Simulation summary

[HSE] Mg2Cd2ZnSe5 in Imm2: absorption edge at α = 10 μm⁻¹ = 3.660 eV, optical reflectance for 589 nm light = 17.49 %, refractive index at 589 nm = 2.437, 589 nm extinction coefficient = 0.000, refractive index at 193 nm = 2.420, 193 nm extinction coefficient = 1.768
[PET-OMAD-S (machine-learned potential)] Ba2CuPd3Zn4 in C222, +1% uniaxial deformation along [100]: mean atomic volume = 20.2 Å3/atom